Calculated properties

Calculations on a V<sub>Ni</sub><sup>0</sup> center (site 5 of 5) in tetragonal Ni<sub>14</sub>MnAs (P4/mmm) (32-site supercell, all Δμ = 0 relative to the elemental phases) with SevenNet-0 (machine-learned potential) yield a defect formation enthalpy ΔH<sub>f</sub> of 0.9 eV.